First-principles data

## InGa2Sb3 (space group I-4m2)
GW (G0W0 from HSE06) results
calculated E_gap: 0.7 eV

## Al₂Sr₂Si₂P₃N₃ (space group No. 1)
HSE results
calculated E_gap: 2.4 eV

## GaBiSO₆ (space group No. 149)
HSE results
calculated E_gap: 3.7 eV

## GaO (space group No. 71), external pressure of 2 GPa
GW (G0W0 from HSE06) results
calculated E_gap: 4.2 eV

## TaTiSi₄ (space group No. 22)
r²SCAN results
calculated E_gap: 0.0 eV

## thortveitite (Sc₂Si₂O₇) (space group No. 12)
HSE results
calculated E_gap: 6.4 eV

## Mg3ZnO4 (space group P3m1)
PBE0 results
calculated E_gap: 4.5 eV

## Cd₂TaTi (space group No. 123)
HISS results
calculated E_gap: 0.0 eV

## CuPd₂Fe (space group No. 123), +1.5% strain applied along the [001] axis
HSE results
calculated E_gap: 0.0 eV

## h-BN, applied [0001]–[11̄00] shear of +4.5%
DFT-LDA results
calculated E_gap: 3.9 eV
measured: unstrained BN (hexagonal (α-BN), P63/mmc): band gap = 6.0 eV (approximate)

## Al2CO (space group P-4m2), -1% biaxial strain in the (001) plane
HSE results
calculated E_gap: 1.8 eV

## AlIn₂Sb₃ (space group No. 36)
HSEsol results
calculated E_gap: 0.8 eV